1. tetragonal Ca₃MgZn₄ (#123): r2SCAN meta-GGA mean Bader charge (Ca) 1.28 e, mean Bader charge (Mg) 1.45 e, mean Bader charge (Zn) -1.33 e
2. rhombohedral TlLaSeS (#160): r²SCAN+rVV10 electron mass (in the ab plane) 1.5 m_e, electron mass (along c) 1.8 m_e
3. Heusler ScNi₂Ga: r2SCAN meta-GGA (remark: metallic, and in good metals electrons carry most of the heat) electronic thermal conductivity by Wiedemann Franz at 300 K 37 W/(m K), bulk over shear modulus 2.59, longitudinal sound speed 5.56 km/s, transverse sound speed 2.81 km/s, mean sound speed 3.15 km/s, Debye temperature 394 K, minimum lattice thermal conductivity 1.1 W/(m K)
4. ScCoRuIn (F-43m): r2SCAN meta-GGA permittivity at 633 nm (ε1) 2.1, permittivity at 633 nm (ε2) 15